{"compound": "tetragonal ordered Cs0.5Rb1.5Se", "space_group": "#115", "method": "SevenNet-l3i5+D3(BJ) (machine-learned potential)", "ΔE_f [eV/atom]": -1.10}
{"compound": "rhombohedral Ta4Re", "space_group": "#166", "method": "AM05", "lowest Γ-point phonon frequency excluding acoustic modes (imaginary reported as negative) [cm^-1]": 142.7}
{"compound": "rhombohedral LuRbO2", "space_group": "#166", "method": "N12", "computed energy band gap [eV]": 0.81}
{"compound": "tetragonal ordered YP0.5Sb0.5", "space_group": "#123", "method": "MACE-MPA-0 (machine-learned potential)", "lowest Γ-point phonon frequency excluding acoustic modes (imaginary reported as negative) [cm^-1]": 67.36}
{"compound": "MoCo4Rh2Ga", "space_group": "P4/mmm", "method": "DFT-PBEsol", "K_0 [GPa]": 259}
{"compound": "monoclinic Cs2HgPo2", "space_group": "#12", "system": "+1.5% uniaxial strain along [001], other dimensions held", "method": "DFT-HSE06", "computed direct band gap [eV]": 1.857}
{"compound": "tetragonal HfNi3Zn4", "space_group": "#139", "method": "DFT-PBEsol", "K_0 [GPa]": 141}
{"compound": "Hf3Ti3Mo2Ga4", "space_group": "C2/m", "method": "DFT-HSE06", "ΔE_f [eV/atom]": -0.43}
{"compound": "rhombohedral YPdGe2", "space_group": "#166", "method": "rSCAN", "N(E) within ~0.2 eV of E_F [states/eV per atom]": 0.332, "average Fermi velocity [10⁵ m/s]": 6.197}
{"compound": "InGaNSb", "space_group": "R3m", "method": "DFT (LDA)", "remark": "doubtful: it includes the strain energy of another functional's geometry", "ΔE_f [eV/atom]": -0.01}
{"compound": "monoclinic ordered Mg0.25Hg0.75Te0.25Se0.75", "space_group": "#8", "method": "DFT-HSE06", "computed energy band gap [eV]": 0.71}
{"compound": "trigonal In5AlAs2Sb4", "space_group": "#156", "system": "-2% biaxial strain in the (0001) plane", "method": "SCAN+rVV10", "elastic strain energy [meV atom⁻¹]": 8.387, "avg. in-plane stress (+ = tension) [GPa]": -2.077}
{"compound": "monoclinic Co2NiSi3P6", "space_group": "#5", "system": "+2.4% biaxial strain in the (010) plane, other dimensions held", "method": "SevenNet-0 (machine-learned potential)", "remark": "doubtful: it relaxed to a cell whose proportions differ from the given one's by over 8%", "lowest Γ-point phonon frequency excluding acoustic modes (imaginary reported as negative) [cm^-1]": 35.18}
{"compound": "ScGaIn2S6", "space_group": "Pm", "method": "DFT-PBEsol", "θ_D from the mean sound velocity [K]": 242.0}
{"compound": "YZnGa", "space_group": "P63mc", "system": "at 4 GPa", "method": "MS1", "average volume per atom [Å^3/atom]": 19.1}
{"compound": "tetragonal AgZn2InSe4", "space_group": "#121", "system": "-3% biaxial strain in the (001) plane", "method": "DFT-PBEsol", "remark": "without LO-TO splitting", "ω_max(Γ) [cm^-1]": 225}